Computed values

Compound & Space group & Case & Method & Density of states within about 0.4 eV of the Fermi level [states/eV per atom] \\
\hline
LiPd4AgAl2 & R-3m & Ni substituting for Ag, 1 in 4 & PBEsol & 0.421 \\
SiGe7 & #8 & neutral Vac_Si, supercell size: 32 atoms & PBEsol & 0.150 \\
SnGe & P3m1 & - & LDA & 0.108 \\
MoTaN & #129 & C_N, 1 of 8 replaced & PBE & 0.286 \\
NbWS2Se2 & P3m1 & neutral Se vacancy (next to 3 W), 24-atom cell & PBE+D3(BJ) & 0.444 \\
V5B2Si T2 phase & - & Cl_B, 25% Cl substitution & LDA (VWN) & 0.539 \\
TiZrH2 & #47 & neutral C_i, supercell size: 32 atoms & PBEsol & 0.526 \\
Si4Ge3C & #215 & Al_Si, 6.25% Al substitution & GFN1-xTB (tight binding) & 0.269 \\